First-principles data

formula & space group & theory & result \\
\hline
tetragonal Al₃ZnZr₁₂ & P4/mmm & r2SCAN & Zr 4d orbital occupancy per atom 3.2; mean energy of the filled zirconium 4d states measured from the Fermi level -1.47 eV; Zn 3d orbital occupancy per atom 9.9; mean energy of the filled zinc 3d states measured from the Fermi level -6.78 eV; Al 3p orbital occupancy per atom 2.4; mean energy of the filled aluminum 3p states measured from the Fermi level -2.23 eV \\
hexagonal KV₃O₁₂Se₂ & P6₃ & r2SCAN & K 3p orbital occupancy per atom 6.0; K 3p-band center vs. VBM (occupied states) -11.51 eV; V 3d orbital occupancy per atom 2.9; V 3d-band center vs. VBM (occupied states) -3.17 eV; Se 4p orbital occupancy per atom 2.0; Se 4p-band center vs. VBM (occupied states) -4.70 eV \\
rhombohedral AgBa₂Si & R3m & r2SCAN+rVV10 & Ba 5p orbital occupancy per atom 6.0; mean energy of the filled barium 5p states measured from the Fermi level -14.26 eV; Ag 4d orbital occupancy per atom 9.8; mean energy of the filled silver 4d states measured from the Fermi level -5.22 eV; Si 3p orbital occupancy per atom 4.0; mean energy of the filled silicon 3p states measured from the Fermi level -1.68 eV \\
monoclinic PdTa₂Se₄S₂ & C2/m & r2SCAN+rVV10 & Pd 4d orbital occupancy per atom 9.0; mean energy of the filled palladium 4d states measured from the Fermi level -3.34 eV; Ta 5d orbital occupancy per atom 3.7; Se 4p orbital occupancy per atom 4.3; mean energy of the filled selenium 4p states measured from the Fermi level -3.41 eV; S 3p orbital occupancy per atom 4.5 \\
rhombohedral PbCs₄F₆ & R3̄c & r2SCAN & F 2p orbital occupancy per atom 5.8; F 2p-band center vs. VBM (occupied states) -2.13 eV \\
Co13Rh3 & P-6m2 & r2SCAN & Co 3d orbital occupancy per atom 7.7; mean energy of the filled cobalt 3d states measured from the Fermi level -2.84 eV; Rh 4d orbital occupancy per atom 8.4; mean energy of the filled rhodium 4d states measured from the Fermi level -3.22 eV \\
monoclinic NbTa₂Te₆ & C2/m & r2SCAN+rVV10 & Ta 5d orbital occupancy per atom 4.1; mean energy of the filled tantalum 5d states measured from the Fermi level -2.59 eV; Nb 4d orbital occupancy per atom 4.4; mean energy of the filled niobium 4d states measured from the Fermi level -2.27 eV; Te 5s orbital occupancy per atom 1.8; mean energy of the filled tellurium 5s states measured from the Fermi level -11.43 eV \\
trigonal Hg₇Rb₂ & P3̄m1 & r2SCAN & Rb 4p orbital occupancy per atom 6.0; mean energy of the filled rubidium 4p states measured from the Fermi level -12.66 eV; Hg 5d orbital occupancy per atom 10; mean energy of the filled mercury 5d states measured from the Fermi level -7.41 eV \\
Ba2GaWO6 & R-3m & r2SCAN+U & Ba 5p orbital occupancy per atom 5.9; Ba 5p-band center vs. VBM (occupied states) -12.80 eV; Ga 4s orbital occupancy per atom 0.5; Ga 4s-band center vs. VBM (occupied states) -8.31 eV; Ga 4p orbital occupancy per atom 0.7; Ga 4p-band center vs. VBM (occupied states) -5.99 eV \\
hexagonal GaNi₃La₂ & P6₃/mmc & r2SCAN & Ga 4s orbital occupancy per atom 1.3; mean energy of the filled gallium 4s states measured from the Fermi level -6.47 eV; Ga 4p orbital occupancy per atom 2.3; mean energy of the filled gallium 4p states measured from the Fermi level -2.07 eV \\
C20H14N2O2 & P21/c & r2SCAN+rVV10 & N 2p orbital occupancy per atom 3.6; N 2p-band center vs. VBM (occupied states) -4.14 eV \\
tetragonal Pr₄Na₅Ge₄O₁₆F & I4̄ & r2SCAN & O 2p orbital occupancy per atom 5.0; O 2p-band center vs. VBM (occupied states) -1.55 eV; F 2p orbital occupancy per atom 5.6; F 2p-band center vs. VBM (occupied states) -3.10 eV \\
orthorhombic CrCaTlF₆ & Imma & r2SCAN+U & F 2p orbital occupancy per atom 5.7; F 2p-band center vs. VBM (occupied states) -3.67 eV \\
K3NdBi2Se6 & C2/m & r2SCAN+rVV10 & K 3p orbital occupancy per atom 6.0; K 3p-band center vs. VBM (occupied states) -13.14 eV; Nd 5d orbital occupancy per atom 1.8; Bi 6s orbital occupancy per atom 2.0; Bi 6s-band center vs. VBM (occupied states) -9.68 eV; Bi 6p orbital occupancy per atom 2.2 \\
Y7AuS5 & Cmcm & r2SCAN & Y 4d orbital occupancy per atom 2.1; Au 5d orbital occupancy per atom 9.5; mean energy of the filled gold 5d states measured from the Fermi level -4.98 eV; S 3p orbital occupancy per atom 4.6; mean energy of the filled sulfur 3p states measured from the Fermi level -5.46 eV \\
monoclinic Rh₂Mg₂Ge₃ & C2/m & r2SCAN & Rh 4d orbital occupancy per atom 8.6; mean energy of the filled rhodium 4d states measured from the Fermi level -3.17 eV; Ge 4s orbital occupancy per atom 1.5; mean energy of the filled germanium 4s states measured from the Fermi level -9.24 eV; Ge 4p orbital occupancy per atom 3.0; mean energy of the filled germanium 4p states measured from the Fermi level -4.00 eV \\